MgZn2-type ErTc₂
functional: r²SCAN
remark: has imaginary modes
largest imaginary phonon frequency: -61 cm^-1
highest lattice vibrational frequency: 265 cm^-1